DFT results

Within r2SCAN+rVV10 shifted to the HSE06 gap, RbAuCl2 (R-3m) is found to have a threshold energy for direct absorption of 1 per micrometer of 5.57 eV, a calculated excess of the optical onset over the energy gap of 0.58 eV, a threshold energy for direct absorption of 10 per micrometer of 6.12 eV, a direct absorption coefficient at 589 nm of 0.00 per μm and a limiting efficiency of a 0.5-micrometre-thick solar cell based on the direct absorption spectrum of 0.0 %.
Within r2SCAN+rVV10 shifted to the HSE06 gap, CsRbTl2Cl4 (P2/m) is found to have a threshold energy for direct absorption of 1 per micrometer of 4.79 eV, a calculated excess of the optical onset over the energy gap of 0.53 eV, a threshold energy for direct absorption of 10 per micrometer of 5.32 eV, a direct absorption coefficient at 589 nm of 0.00 per μm and a limiting efficiency of a 0.5-micrometre-thick solar cell based on the direct absorption spectrum of 0.0 %.
Within r2SCAN shifted to the HSE06 gap, LaSbO4 (I41/a) is found to have a threshold energy for direct absorption of 1 per micrometer of 4.60 eV, a calculated excess of the optical onset over the energy gap of 0.01 eV, a threshold energy for direct absorption of 10 per micrometer of 5.16 eV, a direct absorption coefficient at 589 nm of 0.00 per μm and a limiting efficiency of a 0.5-micrometre-thick solar cell based on the direct absorption spectrum of 0.0 %.
monoclinic ordered Rb1.5K0.5TlBr3 (C2/m, #12) was studied in r2SCAN+rVV10 shifted to the HSE06 gap, where its threshold energy for direct absorption of 1 per micrometer equals 4.60 eV, its calculated excess of the optical onset over the energy gap equals 0.08 eV, its threshold energy for direct absorption of 10 per micrometer equals 5.05 eV, its direct absorption coefficient at 589 nm equals 0.00 per μm and its limiting efficiency of a 0.5-micrometre-thick solar cell based on the direct absorption spectrum equals 0.0 %.
orthorhombic CeSI (Pbca, #61) was studied in r2SCAN+rVV10 shifted to the HSE06 gap, where its threshold energy for direct absorption of 1 per micrometer equals 2.80 eV, its calculated excess of the optical onset over the energy gap equals 0.02 eV, its threshold energy for direct absorption of 10 per micrometer equals 4.46 eV, its direct absorption coefficient at 589 nm equals 0.00 per μm and its limiting efficiency of a 0.5-micrometre-thick solar cell based on the direct absorption spectrum equals 6.1 %.
monoclinic C6H15ClN2O (P2_1, #4) was studied in r2SCAN+rVV10 shifted to the HSE06 gap, where its threshold energy for direct absorption of 1 per micrometer equals 6.10 eV, its calculated excess of the optical onset over the energy gap equals 0.08 eV, its threshold energy for direct absorption of 10 per micrometer equals 6.65 eV, its direct absorption coefficient at 589 nm equals 0.00 per μm and its limiting efficiency of a 0.5-micrometre-thick solar cell based on the direct absorption spectrum equals 0.0 %.
trigonal UPtSrO6 (P-31c, #163) was studied in r2SCAN shifted to the HSE06 gap, where its threshold energy for direct absorption of 1 per micrometer equals 3.45 eV, its calculated excess of the optical onset over the energy gap equals 0.36 eV, its threshold energy for direct absorption of 10 per micrometer equals 4.17 eV, its direct absorption coefficient at 589 nm equals 0.00 per μm and its limiting efficiency of a 0.5-micrometre-thick solar cell based on the direct absorption spectrum equals 1.6 %.
tetragonal FeLi2I4 (P-42m, #111) was studied in r2SCAN+U+rVV10 shifted to the HSE06 gap, where its threshold energy for direct absorption of 1 per micrometer equals 3.51 eV, its calculated excess of the optical onset over the energy gap equals 0.14 eV, its threshold energy for direct absorption of 10 per micrometer equals 3.82 eV, its direct absorption coefficient at 589 nm equals 0.00 per μm and its limiting efficiency of a 0.5-micrometre-thick solar cell based on the direct absorption spectrum equals 1.2 %.
monoclinic CsC2AsH6Se2 (C2/c, #15) was studied in r2SCAN shifted to the HSE06 gap, where its threshold energy for direct absorption of 1 per micrometer equals 3.47 eV, its calculated excess of the optical onset over the energy gap equals 0.03 eV, its threshold energy for direct absorption of 10 per micrometer equals 3.89 eV, its direct absorption coefficient at 589 nm equals 0.00 per μm and its limiting efficiency of a 0.5-micrometre-thick solar cell based on the direct absorption spectrum equals 1.4 %.
Within r2SCAN+rVV10 shifted to the HSE06 gap, monoclinic ordered Rb1.5K0.5O (C2/m, #12) is found to have a threshold energy for direct absorption of 1 per micrometer of 3.54 eV, a calculated excess of the optical onset over the energy gap of 0.69 eV, a threshold energy for direct absorption of 10 per micrometer of 3.98 eV, a direct absorption coefficient at 589 nm of 0.00 per μm and a limiting efficiency of a 0.5-micrometre-thick solar cell based on the direct absorption spectrum of 0.9 %.
hexagonal Rh2Se3O9 (P6_3/m, #176) was studied in r2SCAN shifted to the HSE06 gap, where its threshold energy for direct absorption of 1 per micrometer equals 3.44 eV, its calculated excess of the optical onset over the energy gap equals 0.04 eV, its threshold energy for direct absorption of 10 per micrometer equals 3.67 eV, its direct absorption coefficient at 589 nm equals 0.00 per μm and its limiting efficiency of a 0.5-micrometre-thick solar cell based on the direct absorption spectrum equals 1.5 %.
GdCmZr2O7 (Imma) was studied in r2SCAN shifted to the HSE06 gap, where its threshold energy for direct absorption of 1 per micrometer equals 4.81 eV, its calculated excess of the optical onset over the energy gap equals 0.61 eV, its threshold energy for direct absorption of 10 per micrometer equals 5.91 eV, its direct absorption coefficient at 589 nm equals 0.00 per μm and its limiting efficiency of a 0.5-micrometre-thick solar cell based on the direct absorption spectrum equals 0.0 %.
Within r2SCAN shifted to the HSE06 gap, rhombohedral BaCdC2O6 (R-3, #148) is found to have a threshold energy for direct absorption of 1 per micrometer of 6.01 eV, a calculated excess of the optical onset over the energy gap of 0.55 eV, a threshold energy for direct absorption of 10 per micrometer of 6.96 eV, a direct absorption coefficient at 589 nm of 0.00 per μm and a limiting efficiency of a 0.5-micrometre-thick solar cell based on the direct absorption spectrum of 0.0 %.
Within r2SCAN shifted to the HSE06 gap, Sr3Cu3(PO4)4 (C2/c) is found to have a threshold energy for direct absorption of 1 per micrometer of 3.79 eV, a calculated excess of the optical onset over the energy gap of 0.22 eV, a threshold energy for direct absorption of 10 per micrometer of 4.37 eV, a direct absorption coefficient at 589 nm of 0.00 per μm and a limiting efficiency of a 0.5-micrometre-thick solar cell based on the direct absorption spectrum of 0.2 %.
Within r2SCAN+U shifted to the HSE06 gap, orthorhombic CaNiVO9P2 (Pnma, #62) is found to have a threshold energy for direct absorption of 1 per micrometer of 3.57 eV, a calculated excess of the optical onset over the energy gap of 0.08 eV, a threshold energy for direct absorption of 10 per micrometer of 4.76 eV, a direct absorption coefficient at 589 nm of 0.00 per μm and a limiting efficiency of a 0.5-micrometre-thick solar cell based on the direct absorption spectrum of 0.4 %.
Within r2SCAN+U shifted to the HSE06 gap, rhombohedral Co2CeCs2O6 (R-3m, #166) is found to have a threshold energy for direct absorption of 1 per micrometer of 3.34 eV, a calculated excess of the optical onset over the energy gap of 0.03 eV, a threshold energy for direct absorption of 10 per micrometer of 3.56 eV, a direct absorption coefficient at 589 nm of 0.00 per μm and a limiting efficiency of a 0.5-micrometre-thick solar cell based on the direct absorption spectrum of 2.0 %.
Within r2SCAN+rVV10 shifted to the HSE06 gap, rhombohedral BaB2S4 (R-3c, #167) is found to have a threshold energy for direct absorption of 1 per micrometer of 3.99 eV, a calculated excess of the optical onset over the energy gap of 0.10 eV, a threshold energy for direct absorption of 10 per micrometer of 4.11 eV, a direct absorption coefficient at 589 nm of 0.00 per μm and a limiting efficiency of a 0.5-micrometre-thick solar cell based on the direct absorption spectrum of 0.0 %.
rhombohedral InNa2CsBr6 (R3, #146) was studied in r2SCAN+rVV10 shifted to the HSE06 gap, where its threshold energy for direct absorption of 1 per micrometer equals 3.82 eV, its calculated excess of the optical onset over the energy gap equals 0.06 eV, its threshold energy for direct absorption of 10 per micrometer equals 4.13 eV, its direct absorption coefficient at 589 nm equals 0.00 per μm and its limiting efficiency of a 0.5-micrometre-thick solar cell based on the direct absorption spectrum equals 0.2 %.
Within r2SCAN+rVV10 shifted to the HSE06 gap, monoclinic PbLiKO2 (C2/m, #12) is found to have a threshold energy for direct absorption of 1 per micrometer of 3.57 eV, a calculated excess of the optical onset over the energy gap of 0.22 eV, a threshold energy for direct absorption of 10 per micrometer of 3.66 eV, a direct absorption coefficient at 589 nm of 0.00 per μm and a limiting efficiency of a 0.5-micrometre-thick solar cell based on the direct absorption spectrum of 0.9 %.
tetragonal ZnAc2BaO5 (I4/mcm, #140) was studied in r2SCAN shifted to the HSE06 gap, where its threshold energy for direct absorption of 1 per micrometer equals 5.04 eV, its calculated excess of the optical onset over the energy gap equals 0.09 eV, its threshold energy for direct absorption of 10 per micrometer equals 5.74 eV, its direct absorption coefficient at 589 nm equals 0.00 per μm and its limiting efficiency of a 0.5-micrometre-thick solar cell based on the direct absorption spectrum equals 0.0 %.
rhombohedral Cd2DySbO6 (R3, #146) was studied in r2SCAN shifted to the HSE06 gap (remark: 4f levels left out), where its threshold energy for direct absorption of 1 per micrometer equals 4.10 eV, its calculated excess of the optical onset over the energy gap equals 0.63 eV, its threshold energy for direct absorption of 10 per micrometer equals 4.66 eV, its direct absorption coefficient at 589 nm equals 0.00 per μm and its limiting efficiency of a 0.5-micrometre-thick solar cell based on the direct absorption spectrum equals 0.2 %.
trigonal MgRbAsCl6 (P312, #149) was studied in r2SCAN+rVV10 shifted to the HSE06 gap, where its threshold energy for direct absorption of 1 per micrometer equals 4.54 eV, its calculated excess of the optical onset over the energy gap equals 0.02 eV, its threshold energy for direct absorption of 10 per micrometer equals 4.57 eV, its direct absorption coefficient at 589 nm equals 0.00 per μm and its limiting efficiency of a 0.5-micrometre-thick solar cell based on the direct absorption spectrum equals 0.0 %.
triclinic C22H18CdN8O8 (P-1, #2) was studied in r2SCAN+rVV10 shifted to the HSE06 gap, where its threshold energy for direct absorption of 1 per micrometer equals 3.77 eV, its calculated excess of the optical onset over the energy gap equals 0.00 eV, its threshold energy for direct absorption of 10 per micrometer equals 3.84 eV, its direct absorption coefficient at 589 nm equals 0.00 per μm and its limiting efficiency of a 0.5-micrometre-thick solar cell based on the direct absorption spectrum equals 0.3 %.
orthorhombic ClF3 (Pnma, #62) was studied in r2SCAN+rVV10 shifted to the HSE06 gap, where its threshold energy for direct absorption of 1 per micrometer equals 4.90 eV, its calculated excess of the optical onset over the energy gap equals 0.03 eV, its threshold energy for direct absorption of 10 per micrometer equals 5.14 eV, its direct absorption coefficient at 589 nm equals 0.00 per μm and its limiting efficiency of a 0.5-micrometre-thick solar cell based on the direct absorption spectrum equals 0.0 %.